crystal  space group  theory  calculated band gap [eV]
CuIn4  Im-3m  DFT-r2SCAN  0.00
WTa2K2O9  P31m, #157  DFT-HSE06  3.37